First-principles data

We ran BEEF-vdW on Ge₂HfNb₂Y (P4mm) and found that its calculated VBM–CBM gap is 0.00 eV. We ran HSE on Al₄AsIn₂P₅ (P3m1) (on the lattice of Ga2Al4P5As) and found that its calculated VBM–CBM gap is 1.72 eV. When Sr2ScO4 (I4/mmm) is calculated with GGA-PBEsol, the calculated VBM–CBM gap is 0.00 eV. When Ag₃BCa (P6̄m2) (on the lattice of CaPt3B) is calculated with HSE, the calculated VBM–CBM gap is 0.00 eV.